Ca3MgIn3 (space group C2/m) / r2SCAN / mean Bader basin volume (Ca) 17.1 Å³ / mean Bader basin volume (Mg) 10.8 Å³ / mean Bader basin volume (In) 48.9 Å³
CsMo(SO4)2 (space group P-3) / r2SCAN+U / electron effective mass 8.10 m_e